Simulation summary

Task: estimate the r2SCAN-D4//PBE0-D3(BJ) result for the gas-phase reaction CH2CHNCCH2 → CH2CN + CH2CH (remark: not checked against measurements).
Answer: enthalpy of reaction at 298 K 266.7 kJ mol⁻¹

Q: What does PW6B95-D3(BJ)//ωB97X-D3(BJ) give for the gas-phase protolysis Ta((CH3)3CN)(N(CH3)2)3 + CH3CH(CH3)OH → Ta(CH3CH(CH3)O)((CH3)3CN)(N(CH3)2)2 + HN(CH3)2 (remark: the same calculation in ωB97M-V missed its lab check on transition metals' reaction enthalpies)?
A: The ΔH_rxn at 298 K is -64.4 kJ mol⁻¹.

Q: What does r2SCAN-D4//ωB97X-D3(BJ) give for the bimolecular oxidative-addition reaction between RhH(PF3)3(g) and HCl(g) producing RhH2Cl(PF3)3(g) (remark: the same calculation in ωB97M-V missed its lab check on transition metals' reaction enthalpies)?
A: The ΔH_rxn at 298 K is -76.9 kJ mol⁻¹.

Task: estimate the ωB97M-V//ωB97X-D3(BJ) result for the gas-phase silylation MoHCp(CO)3 + SiH4 → MoH(SiH3)(CO)3 + CpH (remark: not checked against measurements; a species has a lower, rearranged form; an atom bridges the metal and another atom in the product).
Answer: ΔH_rxn at 298 K 251.8 kJ mol⁻¹, reaction Gibbs energy ΔrG at 100 °C and 1 bar 235.5 kJ mol⁻¹, reaction Gibbs energy ΔrG at 200 °C and 1 bar 231.0 kJ mol⁻¹, reaction Gibbs energy ΔrG at 300 °C and 1 bar 226.5 kJ mol⁻¹ and reaction Gibbs energy ΔrG at 400 °C and 1 bar 222.0 kJ mol⁻¹

Q: What does PW6B95-D3(BJ)//ωB97X-D3(BJ) give for the gas-phase ligand-exchange reaction AlH2F + BH3 → AlH3 + BH2F (remark: not checked against measurements)?
A: The ΔH_rxn at 298 K is 34.6 kJ mol⁻¹.

Q: What does CCSD(T)//ωB97X-D3(BJ) give for the gas-phase ligand-exchange reaction CuI + Al(C2H5)3 → Cu(C2H5) + Al(C2H5)2I (remark: not checked against measurements)?
A: The ΔH_rxn at 298 K is 12.0 kJ mol⁻¹.

Q: What does ωB97M-V//ωB97X-D3(BJ) give for Pt(CH3)2(cod)(g) + Zn(C2H5)2(g) → Pt(C2H5)(CH3)(cod)(g) + Zn(C2H5)(CH3)(g) (cod: 1,5-cyclooctadiene) (remark: not checked against measurements)?
A: The ΔH_rxn at 298 K is -11.9 kJ mol⁻¹, the reaction Gibbs energy ΔrG at 100 °C and 1 bar is -12.1 kJ mol⁻¹, the reaction Gibbs energy ΔrG at 200 °C and 1 bar is -12.1 kJ mol⁻¹, the reaction Gibbs energy ΔrG at 300 °C and 1 bar is -12.1 kJ mol⁻¹ and the reaction Gibbs energy ΔrG at 400 °C and 1 bar is -12.1 kJ mol⁻¹.

Q: What does PBE0-D3(BJ)//ωB97X-D3(BJ) give for the gas-phase abstraction Ir(acac)(CO)2 + O → Ir(CH3C(O)CHC(CH2)O)(CO)2 + OH (acac: acetylacetonate) (remark: the same calculation in ωB97M-V missed its lab check on transition metals' reaction enthalpies)?
A: The ΔH_rxn at 298 K is -44.0 kJ mol⁻¹.